Computed values

formula & space group & system & functional & remark & result \\
\hline
monoclinic HfO2 & P21/c & Ti on Hf's site next to Zr on Hf's site, charge +1, spin 1/2, about C1 symmetry, nucleus: O with 1 Zr at 2.03 Å and 2 Hf at 2.07 to 2.15 Å, 2.75 Å from the atom with the most spin & r2SCAN on HSE06 geometries & in a test radical the isotropic part was over 25% off the all-electron value & ¹⁷O isotropic hyperfine coupling constant -9.05 MHz; anisotropic part b of the ¹⁷O hyperfine interaction (A∥ = a$_{iso}$ + 2b) -8.73 MHz \\
HfO$_{4}$Zr & Pc, #7 & Ta$_{\mathrm{Hf}}$ defect, polar orthorhombic phase, Hf and Zr in alternate (001) planes, charge 0, spin 1/2, about C1 symmetry, nucleus: O with 1 Ta at 2.04 Å, 1 Zr at 2.14 Å and 1 Hf at 2.15 Å, 2.04 Å from the atom with the most spin & r2SCAN on HSE06 geometries & in a test radical the isotropic part was over 25% off the all-electron value & ¹⁷O isotropic hyperfine coupling constant 0.01 MHz; anisotropic part b of the ¹⁷O hyperfine interaction (A∥ = a$_{iso}$ + 2b) -3.21 MHz \\
sapphire (Al$_{2}$O$_{3}$) & - & Ge$_{\mathrm{Al}}$-Zr$_{\mathrm{Al}}$ complex, charge +1, spin 1/2, about C3 symmetry, nucleus: O with 2 Al at 1.82 to 1.83 Å and 1 Zr at 2.08 Å, 2.34 Å from the atom with the most spin, mean of 3 alike & PBEsol on HSE06 geometries & this charge is never the stable one & ¹⁷O isotropic hyperfine coupling constant -59.8 MHz; anisotropic part b of the ¹⁷O hyperfine interaction (A∥ = a$_{iso}$ + 2b) -18.9 MHz; N↑ − N↓ in the atom's Voronoi cell 0.121 electrons \\
ZrSiO4 & I41/amd & La on Zr's site, charge +1, spin 1, about C1 symmetry, nucleus: O with 1 Si at 1.66 Å and 2 Zr at 2.20 to 2.30 Å, 2.26 Å from the atom with the most spin & DD-PBE0 on HSE06 geometries & the defect's images may have set the spin's place & ¹⁷O isotropic hyperfine coupling constant -27.1 MHz; anisotropic part b of the ¹⁷O hyperfine interaction (A∥ = a$_{iso}$ + 2b) -28.7 MHz; N↑ − N↓ in the atom's Voronoi cell 0.344 electrons \\
wurtzite OZn & P6$_{3}$mc, #186 & Cu$_{\mathrm{Zn}}$-Na$_{\mathrm{Zn}}$ complex, charge 0, spin 1, about Cs symmetry, nucleus: O with 1 Cu at 1.93 Å and 3 Zn at 1.99 to 2.02 Å, 1.93 Å from the atom with the most spin & HSE06 & - & ¹⁷O isotropic hyperfine coupling constant -4.80 MHz; anisotropic part b of the ¹⁷O hyperfine interaction (A∥ = a$_{iso}$ + 2b) 4.02 MHz; C$_{Q}$(¹⁷O) 1.00 MHz; asymmetry of the EFG tensor 0.08; N↑ − N↓ in the atom's Voronoi cell 0.090 electrons; integrated s spin density inside the atomic PAW sphere 0.002 electrons \\
rutile (O$_{2}$Ti) & - & Tc$_{\mathrm{Ti}}$ defect, charge -1, spin 1, about D2h symmetry, nucleus: O with 3 Ti at 1.92 to 2.02 Å, 3.5 Å from the atom with the most spin, mean of 4 alike & DD-PBE0 on HSE06 geometries & - & ¹⁷O isotropic hyperfine coupling constant 0.45 MHz; anisotropic part b of the ¹⁷O hyperfine interaction (A∥ = a$_{iso}$ + 2b) -0.14 MHz; C$_{Q}$(¹⁷O) 1.54 MHz; N↑ − N↓ in the atom's Voronoi cell -0.001 electrons \\
alpha-quartz GeO2 & P3121 & Y on Ge's site, charge +1, spin 1, about C1 symmetry, nucleus: O with 2 Ge at 1.75 to 1.76 Å, 5.36 Å from the atom with the most spin & PBEsol on HSE06 geometries & a lower, rearranged state exists; the ground state is unsure & ¹⁷O isotropic hyperfine coupling constant -6.96 MHz; anisotropic part b of the ¹⁷O hyperfine interaction (A∥ = a$_{iso}$ + 2b) -2.95 MHz; C$_{Q}$(¹⁷O) -7.04 MHz; N↑ − N↓ in the atom's Voronoi cell 0.036 electrons \\
β-Ga$_{2}$O$_{3}$ & C2/m, #12 & C$_{\mathrm{O}}$-Fe$_{\mathrm{Ga}}$ complex, charge +1, spin 2, on the Ga site with 6 O at a mean 2.00 Å and the O site with 3 Ga at a mean 1.87 Å, about Cs symmetry, nucleus: O with 2 Ga at 1.84 to 1.95 Å and 1 Fe at 1.93 Å, 1.93 Å from the atom with the most spin, mean of 2 alike & DD-PBE0 on HSE06 geometries & may be spin-contaminated & ¹⁷O isotropic hyperfine coupling constant -16.4 MHz; anisotropic part b of the ¹⁷O hyperfine interaction (A∥ = a$_{iso}$ + 2b) 2.16 MHz; C$_{Q}$(¹⁷O) 4.08 MHz; N↑ − N↓ in the atom's Voronoi cell 0.126 electrons \\
tetragonal HfO$_{4}$Si & I4$_{1}$/amd, #141 & Si$_{\mathrm{Hf}}$-H$_{\mathrm{i}}$ complex, charge 0, spin 1/2, about C1 symmetry, nucleus: O with 1 Si at 1.61 Å and 1 Hf at 2.15 Å, 2.54 Å from the atom with the most spin & r2SCAN on HSE06 geometries & this charge is never the stable one; in a test radical the isotropic part was over 25% off the all-electron value & ¹⁷O isotropic hyperfine coupling constant -83.2 MHz; anisotropic part b of the ¹⁷O hyperfine interaction (A∥ = a$_{iso}$ + 2b) -7.90 MHz \\
tetragonal SrTiO3 & I4/mcm & Cr on Ti's site, charge +1, spin 1/2, about C1 symmetry, nucleus: O with 1 Cr at 1.75 Å, 1 Ti at 2.28 Å and 3 Sr at 2.63 to 2.82 Å, 1.75 Å from the atom with the most spin & DD-PBE0 on HSE06 geometries & some of the distortion may be the host's own & ¹⁷O isotropic hyperfine coupling constant 4.83 MHz; anisotropic part b of the ¹⁷O hyperfine interaction (A∥ = a$_{iso}$ + 2b) -4.06 MHz; C$_{Q}$(¹⁷O) -2.57 MHz; N↑ − N↓ in the atom's Voronoi cell -0.072 electrons \\
α-quartz SiO2 & P3221 & Be on Si's site, charge -1, spin 1/2, about C1 symmetry, nucleus: O with 2 Si at 1.61 to 1.62 Å, 2.66 Å from the atom with the most spin & DD-PBE0 on HSE06 geometries & - & ¹⁷O isotropic hyperfine coupling constant -7.31 MHz; anisotropic part b of the ¹⁷O hyperfine interaction (A∥ = a$_{iso}$ + 2b) -1.78 MHz; C$_{Q}$(¹⁷O) -5.68 MHz; N↑ − N↓ in the atom's Voronoi cell 0.009 electrons \\
m-O$_{2}$Zr & - & Sc$_{\mathrm{Zr}}$-Ta$_{\mathrm{Zr}}$ complex, charge -1, spin 1/2, about C1 symmetry, nucleus: O with 1 Zr at 2.02 Å, 1 Ta at 2.03 Å and 1 Sc at 2.17 Å, 2.03 Å from the atom with the most spin & PBEsol on HSE06 geometries & - & ¹⁷O isotropic hyperfine coupling constant 4.54 MHz; anisotropic part b of the ¹⁷O hyperfine interaction (A∥ = a$_{iso}$ + 2b) -1.90 MHz; C$_{Q}$(¹⁷O) -1.23 MHz; N↑ − N↓ in the atom's Voronoi cell 0.029 electrons \\
c-In$_{2}$O$_{3}$ & - & Hg$_{\mathrm{In}}$ defect, charge 0, spin 1/2, on the In site with 6 O at a mean 2.19 Å, about C2 symmetry, nucleus: O with 1 Hg at 2.13 Å and 3 In at 2.19 to 2.23 Å, with the most spin, mean of 2 alike & r2SCAN on HSE06 geometries & in a test radical the isotropic part was over 25% off the all-electron value & ¹⁷O isotropic hyperfine coupling constant -51.5 MHz; anisotropic part b of the ¹⁷O hyperfine interaction (A∥ = a$_{iso}$ + 2b) -32.8 MHz \\
B1 MgO & - & Cd$_{\mathrm{Mg}}$ defect, charge +1, spin 1/2, about D2h symmetry, nucleus: O with 5 Mg at 2.09 to 2.15 Å and 1 Cd at 2.17 Å, 3.04 Å from the atom with the most spin, mean of 2 alike & r2SCAN on HSE06 geometries & in a test radical the isotropic part was over 25% off the all-electron value & ¹⁷O isotropic hyperfine coupling constant -23.2 MHz; anisotropic part b of the ¹⁷O hyperfine interaction (A∥ = a$_{iso}$ + 2b) -23.0 MHz \\
hexagonal La$_{2}$O$_{3}$ & P-3m1, #164 & Co$_{\mathrm{La}}$ defect, charge +2, spin 3, about Cs symmetry, nucleus: O with 1 Co at 1.79 Å and 3 La at 2.61 to 2.77 Å, 1.79 Å from the atom with the most spin & DD-PBE0 on HSE06 geometries & a lower, rearranged state exists & ¹⁷O isotropic hyperfine coupling constant -11.2 MHz; anisotropic part b of the ¹⁷O hyperfine interaction (A∥ = a$_{iso}$ + 2b) 1.85 MHz; C$_{Q}$(¹⁷O) 2.19 MHz; N↑ − N↓ in the atom's Voronoi cell 0.454 electrons \\
cubic Y2O3 & Ia-3 & Cu on Y's site, charge +2, spin 1, on the Y site with 6 O at a mean 2.28 Å, about C1 symmetry, nucleus: O with 4 Y at 2.24 to 2.33 Å, 2.8 Å from the atom with the most spin & r2SCAN on HSE06 geometries & a lower, rearranged state exists; in a test radical the isotropic part was over 25% off the all-electron value & ¹⁷O isotropic hyperfine coupling constant -4.17 MHz; anisotropic part b of the ¹⁷O hyperfine interaction (A∥ = a$_{iso}$ + 2b) -5.29 MHz \\